Calculated properties

Calculations on Co2WTeO8 (P2) with GGA-PBE yield a mean Te-site bond distance (CN = 6) of 1.993 Å. Calculations on AgAlO8Te2 (P2/c) with r²SCAN yield a mean Te-site bond distance (CN = 6) of 1.969 Å.